Crystal; Case; Method; Remark; Length of the shortest bond from chlorine to surface zirconium [Å]; Longest adsorbate–surface Cl–Zr bond [Å]; Vertical distance above the highest heavy atom of the adsorbate-free surface [Å]
bare monoclinic ZrO2(-111); Cl atom (bonded to 2 Zr of the surface) of reacted SiMe2Cl2 (split into C2H6ClSi (on O and Zr) and Cl (on Zr)), coverage 0.75 per nm²; r2SCAN+rVV10; other products may be lower; 2.64; 2.96; 0.9